the potassium titanium fluoride KTi2F7 [I4/mmm, No. 139] was studied in r²SCAN+U, where its E_f equals -3.55 eV atom⁻¹. Within PBE, LiCoSn [F-43m] is found to have a mass density of 5.86 g/cm³, a decomposition energy (negative if stable) of 311 meV atom⁻¹, a cohesive energy per atom of 3.18 eV atom⁻¹ and an electronic density of states at the Fermi level N(E_F) of 0.68 per eV per atom.